* amorphous Al2O3 surface bearing 7.2 OH groups per nm², reaction HBpin → B(pin)* + H* (HBpin = pinacolborane), 1.11 nm² supercell: r²SCAN+rVV10 (remark: one patch of a glass that a learned potential made; the slab has a lower form) Bader charge of the reacting O atom at the transition state -1.73 e, Bader charge of the reacting Al atom at the transition state 2.54 e, Bader charge of the reacting B atom at the transition state 2.40 e, Bader charge of the reacting H atom at the transition state -0.73 e
* α-cristobalite SiO2(101) with 4.9 single silanols per nm², etch step (*O)3TiF + HCl(g) → (*O)2TiClF···*OH (HCl adding across the Ti-O back bond; Ti in place of the reacting Si atom), 1.63 nm² cell: r²SCAN+rVV10 (remark: charges from the smooth valence density) Bader charge of the reacting O atom at the transition state -1.42 e, Bader charge of the reacting Ti atom at the transition state 2.33 e, Bader charge of the reacting Cl atom at the transition state -0.58 e, Bader charge of the reacting H atom at the transition state 0.52 e
* amorphous HfO2 surface bearing 6.7 OH groups per nm², reaction O-H* + Ru(EtCp)2 → O-Ru(EtCp)* + EtCpH (Ru(EtCp)2 = bis(ethylcyclopentadienyl)ruthenium) at a full inhibitor layer of bis(dimethylamino)dimethylsilane (bound by SiMe2(NMe2)2 + H* → SiC4H12N* + C2H7N; 1.7 per nm²), 1.19 nm² supercell: r²SCAN+rVV10 (remark: a surface atom is drawn up, over an unknown barrier; an unconfirmed saddle; one patch of a glass that a learned potential made) Bader charge of the reacting O atom at the transition state -1.20 e, Bader charge of the reacting H atom at the transition state 0.37 e, Bader charge of the reacting Ru atom at the transition state 0.85 e, Bader charge of the reacting C atom at the transition state -0.15 e
* TiN(111), with a full layer of O in the places of the next N, and H on one O in three, reaction Mo(CO)6 → Mo(CO)5* + CO, 0.93 nm² cell: r²SCAN+rVV10 (remark: the saddle may be that of another motion) Bader charge of the reacting O atom at the transition state -1.23 e, Bader charge of the reacting Mo atom at the transition state 1.38 e, Bader charge of the reacting C atom at the transition state 1.18 e
* Cu2O(100) with 5.6 bridging OH per nm² (a model of copper's native oxide), reaction C3H9OSi* + H2 → C3H10OSi + H* at a full inhibitor layer of (dimethylamino)trimethylsilane (bound by SiMe3(NMe2) + H* → SiC3H9* + C2H7N; 2.8 per nm²), 1.43 nm² cell: r²SCAN+rVV10 Bader charge of the reacting O atom at the transition state -1.45 e